DFT results

With PET-OMat-S (machine-learned potential), we obtain for Ru3Ag (No. 139) a shear modulus (Hill average) of 99.89 GPa, a Young's modulus (Hill average) of 263.2 GPa, an elastic constant C11 of 330.9 GPa, an elastic constant C12 of 209.2 GPa, an elastic constant C13 of 185.0 GPa and an elastic constant C33 of 340.9 GPa.